| compound | space group | method | remark | largest local moment [μB] | μ_0M_s [T] | FM stabilisation energy against the most favourable competing order [meV per magnetic atom] |
|---|---|---|---|---|---|---|
| CaV3O6 | #12 | DFT-r2SCAN | - | 1.23 | 0.00 | -7 |
| Gd4Cr4SiO20 | #88 | DFT-r2SCAN | the magnetic order is undecided | 6.88 | 0.00 | -1 |